Tl₂SrThCl₈ (thallium strontium thorium chloride) [Pmmm, orthorhombic] by r²SCAN+rVV10 → E_form -2.2 eV atom⁻¹